| Compound | Symmetry | System | Method | Remark | Result |
|---|---|---|---|---|---|
| In5As2Sb3 | Imm2 | -3% biaxial strain in the (001) plane | PBEsol | - | lowest optical phonon at the zone centre (negative if imaginary) 29.73 cm⁻¹ |
| Hf3O | R-3c | - | HISS | - | volume 17.2 Å³/atom |
| CaCdZn2S4 | Amm2 | +1.5% uniaxial strain along [100] | HSE06 | - | calculated smallest direct gap 2.787 eV |
| MgCdHg2Se4 | P3m1 | - | WC | doubtful: it includes the strain energy of another functional's geometry | energy of formation -0.55 eV/atom |
| FeIr7 | Fm-3m | - | HSE06 | not the ground state | largest spin moment on one atom 3.740 μB; Poisson's ratio (Hill average) 0.240; longitudinal speed of sound in a polycrystal 5.626 km/s; transverse speed of sound in a polycrystal 3.291 km/s; elastic Debye temperature 451.6 K |
| Y6AlGaSe4 | C2/m | - | LAK | doubtful: it includes the strain energy of another functional's geometry | energy of formation -1.46 eV/atom |
| YAgSe2 | C2 | - | PBEsol | - | static permittivity 18.0 |
| Sr2As2O2Te2Se | C2/m | - | MACE-MPA-0 (machine-learned potential) | - | bulk modulus 31 GPa |
| Ga3Al2N4P | Cm | (010)-plane biaxial strain: -1% | PET-OMat-S (machine-learned potential) | - | energy relative to the unstrained cell 2.239 meV/atom; mean in-plane stress, positive in tension -2.959 GPa |
| BeZnS2 | I-42d | - | SG4 | - | energy of formation -0.87 eV/atom |
| Sr2LuWO6 | C2/m | +2.25% shear strain between [100] and [010] | HSE12 | - | density of states within about 0.2 eV of the Fermi level 0.233 states/eV per atom; energy relative to the unstrained cell 2.241 meV/atom; shear stress 1.051 GPa |
| Ta2NbV2 | Amm2 | - | HSE12 | doubtful: it relaxed to a cell whose proportions differ from the given one's by over 8% | density of states within about 0.4 eV of the Fermi level 0.961 states/eV per atom; energy of mixing from Ta3V2 and Nb3V2 in the I4/mmm structure 1.362 meV/atom |
| MgZnCd2Te4 | Cm | - | HSE06 | - | calculated band gap 1.95 eV |
| MgSn4Se5 | R-3m | - | LDA | - | density of states within about 0.2 eV of the Fermi level 0.032 states/eV per atom |
| CdHg2Zn2Te5 | R3m | - | r2SCAN | - | hole mass (harmonic mean over directions) 0.110 m_e |
| Li2ReBr6 | R-3 | - | optB86b-vdW | not the ground state | largest spin moment on one atom 2.331 μB |
| BaBe2PAs | I4mm | - | HSE06 | - | calculated smallest direct gap 0.830 eV; hole mass (harmonic mean over directions) 0.220 m_e |
| SrAl2P2 | P63/mmc | with the lattice vectors of SrAl2As2 | r2SCAN | - | mean distance to the nearest neighbour 2.646 Å; mean distance from the P site to its 3 nearest neighbours 2.522 Å |
| Mg4PdSn | I422 | - | rMS-RPBEl | - | volume 21.6 Å³/atom |
| Nb2WMoC4 | Cm | - | rev-vdW-DF2 | - | density of states within about 0.2 eV of the Fermi level 0.545 states/eV per atom |
| ScAuZnAl | F-43m | - | PBEsol | doubtful: two programs disagree under PBEsol | electron-phonon coupling constant λ 0.506 |
| Na3H2F | P-3m1 | - | PET-MAD-S 1.6 (machine-learned potential) | - | bulk modulus 28 GPa |
| WInO4 | P21/c | uniaxially strained by -1.2% along [100] | SevenNet-0 (machine-learned potential) | - | volume 12.7 Å³/atom |
| Co4As4SeS3 | R3 | - | HSE06 | - | highest zone-centre vibration of the computed cell 407.5 cm⁻¹ |